First-principles data

r2SCAN predicts that ScAlN₂ (P3m1, #156) has an atomic volume of 12.4 Å3/atom.
HSEsol+SOC predicts that L12 Cu3Al (Pm-3m) has a theoretical bandgap of 0.00 eV.
Stillinger-Weber (force field) predicts that CdHg₃Te₄ (I4̄2m, #121) (shear strain of +2.25% between the [001] and [110] directions) has a total energy per atom referenced to zero strain of 1.013 meV atom⁻¹ and a σ_shear of 0.427 GPa.
PET-MAD-S 1.6 (machine-learned potential) gives NbTa₂W₃ (P4/mmm, #123) an atomic volume of 16.9 Å3/atom.
MACE-MPA-0 (machine-learned potential) gives Sc₂NiGa₃ (P3m1, #156) an incompressibility of 83 GPa.
MACE-MPA-0 (machine-learned potential) gives K₂AuCuTe₂ (P6̄m2, #187) an incompressibility of 25 GPa.
rev-vdW-DF2 predicts that LaHfPd₂ (P4/mmm, #123) has a theoretical bandgap of 0.00 eV.
PBEsol gives Hg₂Cu₃S₃Te₂ (R3m, #160) a minimum optical phonon frequency ω_min at the Γ point (imaginary modes negative) of 17.92 cm-1.